First-principles data

Ca3Cu2Al9 (space group Immm); r2SCAN meta-GGA; computed band gap: 0.00 eV
Rb2Ag(SCN)3 (space group P2_1/c); HSE06 hybrid DFT; computed least direct gap: 4.32 eV; computed band gap with spin-orbit coupling: 4.27 eV
Na2CaNpBr8 (space group P2/m); r2SCAN+U; largest spin moment within a sphere: 2.99 μB
Zr2CoPTe (space group P6_3/mmc); r2SCAN meta-GGA; states at the Fermi level: 0.36 per eV per atom
KMnBr4 (space group P-1); r2SCAN+U+rVV10; electron effective mass: 1.30 electron masses
Sc2ZrSi2 (space group P4/mbm); r2SCAN meta-GGA; electrons per atom (filled shells, Sc 3d): 1.9; band centre from the Fermi level (filled shells, Sc 3d): -1.55 eV; electrons per atom (filled shells, Zr 4d): 3.1; band centre from the Fermi level (filled shells, Zr 4d): -1.35 eV; electrons per atom (filled shells, Si 3p): 3.2; band centre from the Fermi level (filled shells, Si 3p): -2.59 eV
Zr2VPd4As4 (space group Pm); r2SCAN meta-GGA; plasma frequency: 1.23 eV; rms Fermi velocity: 1.64 ×10⁵ m/s; resistivity times mean free path: 64.0 ×10⁻¹⁶ Ω m²; lowest plasma frequency: 0.85 eV; highest plasma frequency: 1.71 eV; resistivity times mean free path along best axis: 36.9 ×10⁻¹⁶ Ω m²
CuFeCrO4 (space group P4_122); r2SCAN+U; electron effective mass: 1.40 electron masses